DFT results

| formula | space group | system | theory | remark | conduction-band effective mass [m_0] |
|---|---|---|---|---|---|
| Al2SeS | R3m, No. 160 | on the lattice of Ga2SeS | LDA | - | 0.39 |
| Cs4BiTaCl12 | R-3m, No. 166 | -1% biaxial strain in the (0001) plane | PW91 | doubtful | 4.50 |
| elpasolite Cs2NaYCl6 | - | on the lattice of Cs2NaLaCl6 | r2SCAN | - | 1.63 |
| Mo4S3Te5 | Cm, No. 8 | -2.4% uniaxial strain along [010] | rVV10 | - | 0.63 |
| LiAgTa2O6 | R3, No. 146 | - | PBE | - | 0.93 |
| tetragonal BiOBr | - | - | r2SCAN+D3(BJ) | - | 0.38 |
| Y2InGaO6 | R3, No. 146 | - | LDA | - | 0.35 |
| InGaN2 | Cm, No. 8 | +1% uniaxial strain along [010] | PBE | - | 0.05 |